Simulation summary

At the ωB97M-V/SMD//B3LYP-D4 level, the second transition state in the aqueous oxidation of the Ga-As bond of Ga(OH)2(H2O)-AsH2 (a cluster model of GaAs) by H2O2 (no further explicit waters, etchant at 1 mol/L, multistep oxidation; at this point: Ga-O forms, As-O forms, Ga-As breaks, O-O breaks and 2 H transfers) (remark: probably too high, as this functional overestimates saddles with a long O-O bond) shows a Ga–As(leaving group) Wiberg bond index of 0.78, an IAO partial charge of the central Ga of 1.12 e and an IAO partial charge of the leaving arsenic atom of -0.07 e.

According to ωB97M-V/SMD//B3LYP-D4, the first intermediate of Ga–As bond scission in GaCl₂(H₂O)-AsH₂ (GaAs cluster model) by H₃PO₄ in water (3 further explicit waters, etchant at 1 mol/L, a path on which the metal first binds the new group; at this point: with the bond whole and a new group other than water on the metal) has a Ga–As(leaving group) Wiberg bond index of 0.97, an IAO partial charge of the central Ga of 0.73 e and an IAO partial charge of the leaving arsenic atom of -0.09 e.

At the ωB97M-V/SMD//B3LYP-D4 level, the first transition state in the aqueous cleavage of the Ga-As bond of Ga(OH)2(H2O)-AsH2 (a cluster model of GaAs) by H3PO4 (3 further explicit waters, etchant at 1 mol/L, a path on which the metal first binds the new group; at this point: Ga-O forms) shows a Ga–As(leaving group) Wiberg bond index of 1.01, an IAO partial charge of the central Ga of 1.04 e, an IAO partial charge of the leaving arsenic atom of -0.07 e and a WBI(Ga–O, forming) of 0.12.

According to ωB97M-V/SMD//B3LYP-D4, the fourth intermediate in the aqueous oxidation of the Ga-As bond of GaCl2(H2O)-AsH2 (a cluster model of GaAs) by Br2 (3 further explicit waters, etchant at 1 mol/L, multistep oxidation; at this point: with the bond whole and a new group other than water on the metal after the oxidant has split) has a Ga–As(leaving group) Wiberg bond index of 0.58, an IAO partial charge of the central Ga of 0.73 e, an IAO partial charge of the leaving arsenic atom of 0.77 e and a Wiberg bond index (WBI) for the new Ga-Br bond of 0.56.

At the ωB97M-V/SMD//B3LYP-D4 level, the third transition state in the aqueous oxidation of the Ga-As bond of Ga(OH)2(H2O)-AsH2 (a cluster model of GaAs) by H2O2 (3 further explicit waters, etchant at 1 mol/L, multistep oxidation; at this point: Ga-O forms and Ga-As breaks) shows a Ga–As(leaving group) Wiberg bond index of 0.60, an IAO partial charge of the central Ga of 1.16 e, an IAO partial charge of the leaving arsenic atom of 0.83 e and a WBI(Ga–O, forming) of 0.08.

At the ωB97M-V/SMD//B3LYP-D4 level, the intermediate in the aqueous oxidation of the Ga-As bond of Ga(OH)2(H2O)-AsH2 (a cluster model of GaAs) by H2O2 (1 further explicit water, etchant at 1 mol/L, multistep oxidation; at this point: with the bond whole and no new group other than water on the metal after the oxidant has split) shows a Ga–As(leaving group) Wiberg bond index of 0.62, an IAO partial charge of the central Ga of 1.21 e and an IAO partial charge of the leaving arsenic atom of 0.83 e.

According to ωB97M-V/SMD//B3LYP-D4, the first transition state for Ga-As bond breaking in aqueous etching of GaAs (cluster model Ga(OH)₂(H₂O)-AsH₂, H2O attack assisted by NH₃) (3 further explicit waters, etchant at 1 mol/L, hydrolysis; at this point: H transfer) has a Ga–As(leaving group) Wiberg bond index of 0.76, an IAO partial charge of the central Ga of 1.15 e and an IAO partial charge of the leaving arsenic atom of 0.23 e.

According to ωB97M-V/SMD//B3LYP-D4, the second intermediate in the aqueous oxidation of the Ga-As bond of Ga(OH)2(H2O)-AsH2 (a cluster model of GaAs) by H2O2 (3 further explicit waters, etchant at 1 mol/L, multistep oxidation; at this point: with the bond whole and no new group other than water on the metal after the oxidant has split) has a Ga–As(leaving group) Wiberg bond index of 0.64, an IAO partial charge of the central Ga of 1.19 e and an IAO partial charge of the leaving arsenic atom of 0.84 e.

At the ωB97M-V/SMD//B3LYP-D4 level, the GaAs model cluster Ga(OH)₂(H₂O)-AsH₂ at the first transition state of its gallium–arsenic bond cleavage by HBr in aqueous medium (3 further explicit waters, etchant at 1 mol/L, its parts already together, a path on which the metal first binds the new group; at this point: Ga-Br forms) shows a Ga–As(leaving group) Wiberg bond index of 0.99, an IAO partial charge of the central Ga of 0.97 e, an IAO partial charge of the leaving arsenic atom of -0.09 e and a WBI(Ga–Br, forming) of 0.30.

According to ωB97M-V/SMD//B3LYP-D4, the second transition state in the aqueous cleavage of the Ga-As bond of Ga(OH)2(H2O)-AsH2 (a cluster model of GaAs) by acid hydrolysis with H3O⁺ (no further explicit waters, etchant at 1 mol/L, hydrolysis; at this point: Ga-As breaks) has a Ga–As(leaving group) Wiberg bond index of 0.09, an IAO partial charge of the central Ga of 1.43 e and an IAO partial charge of the leaving arsenic atom of 0.14 e.

According to ωB97M-V/SMD//B3LYP-D4, the first transition state in the aqueous oxidation of the Ga-As bond of Ga(OH)2(H2O)-AsH2 (a cluster model of GaAs) by H2O2 with H3O⁺ (3 further explicit waters, etchant at 1 mol/L, its parts already together, multistep oxidation; at this point: As-O forms, O-O breaks and H transfer) (remark: probably too high, as this functional overestimates saddles with a long O-O bond) has a Ga–As(leaving group) Wiberg bond index of 0.91, an IAO partial charge of the central Ga of 1.15 e and an IAO partial charge of the leaving arsenic atom of 0.10 e.